DFT results

Compound	System	Method	Remark	I_IR per cell (E ⊥ surface) [km/mol]
otherwise clean Si(001)-2×1	band of the Ge-H stretch of GeH bonded to three Si (one mode per cell) at the reacting site before the step Cl* + H* → HCl(g) (at neighbouring atoms of two dimers in one row (Ge-Cl and Ge-H)), 2.4 nm² cell	DFT (PBEsol)	not checked against measurements	11
α-cristobalite SiO2(101) surface with 4.9 single silanol groups per nm²	band of the torsion of OH bonded to Si (the lower in wavenumber of 2 such; one mode per cell) at the reacting site after the step O-H* + SiPh(OMe)3 → O-SiPh(OMe)2* + MeOH, cell area 1.6 nm²	r²SCAN+rVV10	not checked against measurements; the product may have lower forms; less sure, as it couples to atoms that were held	38
NH2/NH-terminated β-Si3N4(0001) (6.0 NH2 nm⁻², 6.0 NH nm⁻²)	band of the symmetric N-H stretch of hydrogen-bonded NH2 bonded to Hf and Si (one mode per cell) at the reacting site before the step N-HfCl3* + NH3 → N-HfCl2(NH2)* + HCl (earlier: HfCl4 binds at N-H and loses Cl as HCl), cell area 1.5 nm²	rev-vdW-DF2	not checked against measurements	8.9
Ge(100)-(2×1) with coadsorbed OH and H (one pair per dimer, all OH along one edge of the dimer row)	band of the bend of OH bonded to Ge (4 modes per cell) at the reacting site before the step O-H* + HfCl4 → O-HfCl3* + HCl, cell area 1.3 nm²	DFT (PBEsol)	not checked against measurements	130